Computed values

HgZn$_4$Se$_3$Te$_2$ (space group Imm2, No. 44) by DD-r2SCANH → calculated smallest direct gap 1.486 eV
In$_2$S$_2$Se (space group Immm, No. 71) by HSE06 hybrid DFT → calculated smallest direct gap 1.430 eV
Zn₄SSeTe₂ (space group #160) by B3LYP+SOC → calculated smallest direct gap 1.297 eV
FrRbK$_2$OI$_2$ (space group I4mm, No. 107) by r2SCAN+D3(BJ)-ATM → calculated smallest direct gap 1.698 eV
K$_2$TlVSe$_4$ (space group I$\bar{4}$2m, No. 121), under 1 GPa by RS-DDH → calculated smallest direct gap 2.368 eV
BeCd2Te3 (space group P3m1), +1.2% biaxial strain in the (0001) plane by GW (G₀W₀@r2SCAN) → calculated smallest direct gap 2.113 eV
Ga$_3$AlP$_2$As$_2$ (space group P3m1, No. 156), [1$\bar{1}$00] axis strained by +2.4%, remaining dimensions unchanged by mTASK → calculated smallest direct gap 1.787 eV
Ga$_3$AlPAs$_3$ (space group Pmm2, No. 25), -0.75% strain applied along the [010] axis by HSE06 hybrid DFT → calculated smallest direct gap 1.909 eV